Calculated properties

At the HSE06 level, CuAu-ordered Ga2AsP shows a calculated band gap of 1.9 eV. When GaP0.5As0.5 (alloy, F-43m) is measured, the band gap is 2.05 eV.
According to HSE06, Pt4Mg3In5 (P-43m) has a calculated band gap of 0.0 eV.